First-principles data

With HSE06 hybrid DFT, we obtain for In4AlP2As3 (P1, triclinic) a calculated widest gap near the Fermi level of 1.104 eV and a calculated gap between filled and empty levels of 1.104 eV.